Q: What does DFT (r2SCAN) give for Cu3ZrSe4 [P-43m, No. 215]?
A: The nearest-neighbour bond length d(Cu–Se) is 2.49 angstrom and the nearest-neighbour bond length d(Zr–Se) is 2.54 angstrom.